Formula; Case; Method; Remark; Result
trimethyl(pyrrolidino)silane adsorbed on amorphous SiO2 with 4.1 Si-CH3 per nm²; coverage 0.69 per nm², intact; r2SCAN+rVV10; one small patch, and a learned potential made the glass; "surface distortion energy 0.03 eV; molecular deformation energy on adsorption 0.06 eV; E_int between the deformed adsorbate and surface -0.75 eV; nonlocal correlation contribution to the adsorption energy (dispersion) -0.54 eV"
XeF2 adsorbate on a hydroxylated monoclinic HfO2(-111) surface with terminal and bridging OH coverages of 2.3 and 2.3 per nm², respectively; 0.76 intact molecules per nm²; r2SCAN+rVV10; at best metastable, as a reacted form is lower in r2SCAN+rVV10; "surface distortion energy 0.13 eV; molecular deformation energy on adsorption 0.07 eV; E_int between the deformed adsorbate and surface -1.25 eV; nonlocal correlation contribution to the adsorption energy (dispersion) -0.28 eV; zero-point energy change upon adsorption (ΔZPE) 0.02 eV; highest-frequency harmonic mode of the adsorbate 546 cm^-1"
SiMe3(OEt) adsorbed on amorphous Al2O3 with 7.2 OH per nm²; coverage 0.90 per nm², intact; r2SCAN+rVV10; "one small patch, and a learned potential made the glass; the surface is metastable, as it has a lower form"; "surface distortion energy 0.58 eV; molecular deformation energy on adsorption 0.29 eV; E_int between the deformed adsorbate and surface -2.07 eV; nonlocal correlation contribution to the adsorption energy (dispersion) -0.51 eV"
SiH4 adsorbed at the bare (101) facet of anatase-phase TiO2; 0.86 intact molecules per nm²; r2SCAN+rVV10; -; "surface distortion energy 0.02 eV; molecular deformation energy on adsorption 0.02 eV; E_int between the deformed adsorbate and surface -0.38 eV; nonlocal correlation contribution to the adsorption energy (dispersion) -0.15 eV; zero-point energy change upon adsorption (ΔZPE) 0.05 eV; highest-frequency harmonic mode of the adsorbate 2271 cm^-1"
OH adsorbed on Si(100)-(2×1), with one Cl on each dimer atom; coverage 0.85 per nm², intact; r2SCAN+rVV10; "at best metastable, as a reacted form is lower in r2SCAN+rVV10; a bond of the surface opens"; "surface distortion energy 2.39 eV; molecular deformation energy on adsorption 0.01 eV; E_int between the deformed adsorbate and surface -5.15 eV; nonlocal correlation contribution to the adsorption energy (dispersion) -0.13 eV; zero-point energy change upon adsorption (ΔZPE) 0.13 eV; highest-frequency harmonic mode of the adsorbate 3721 cm^-1"
atomic H adsorbed on Ru(0001), with a full layer of H in fcc hollows; 0.99 adsorbates per nm²; r2SCAN+rVV10; -; "surface distortion energy 0.14 eV; E_int between the deformed adsorbate and surface -2.24 eV; nonlocal correlation contribution to the adsorption energy (dispersion) -0.04 eV; zero-point energy change upon adsorption (ΔZPE) 0.19 eV; highest-frequency harmonic mode of the adsorbate 2006 cm^-1"
H2O2 adsorbed on TiN(111), with a full layer of O in the places of the next N, and H on one O in three; coverage 1.08 per nm², intact; r2SCAN+rVV10; "an idealized termination; at best metastable, as a reacted form is lower in r2SCAN+rVV10"; "surface distortion energy 0.09 eV; molecular deformation energy on adsorption 0.08 eV; E_int between the deformed adsorbate and surface -1.00 eV; nonlocal correlation contribution to the adsorption energy (dispersion) -0.16 eV; zero-point energy change upon adsorption (ΔZPE) 0.08 eV; highest-frequency harmonic mode of the adsorbate 3474 cm^-1"
MeSO3H adsorbed on hydroxylated monoclinic ZrO2(-111), with 4.5 bridging OH per nm²; coverage 0.75 per nm², intact; r2SCAN+rVV10; "at best metastable, as a reacted form is lower in r2SCAN+rVV10; a bond of the surface opens"; "surface distortion energy 0.51 eV; molecular deformation energy on adsorption 0.48 eV; E_int between the deformed adsorbate and surface -2.29 eV; nonlocal correlation contribution to the adsorption energy (dispersion) -0.27 eV"
SiH3(NiPr2) adsorbed on amorphous Si3N4 with 4.3 NH2 and 4.3 NH per nm²; coverage 0.86 per nm², intact; r2SCAN+rVV10; "one small patch, and a learned potential made the glass; the surface is metastable, as it has a lower form"; "surface distortion energy 0.02 eV; molecular deformation energy on adsorption 0.02 eV; E_int between the deformed adsorbate and surface -0.71 eV; nonlocal correlation contribution to the adsorption energy (dispersion) -0.47 eV"
InEt3 adsorbed on bare β-Ga2O3(010); 0.73 intact molecules per nm²; r2SCAN+rVV10; "partly dissociated, with a bond stretched by over 18%; the surface is metastable, as it has a lower form; at best metastable, as a reacted form is lower in r2SCAN+rVV10; a bond of the surface opens"; "surface distortion energy 1.54 eV; molecular deformation energy on adsorption 2.47 eV; E_int between the deformed adsorbate and surface -6.59 eV; nonlocal correlation contribution to the adsorption energy (dispersion) -0.55 eV"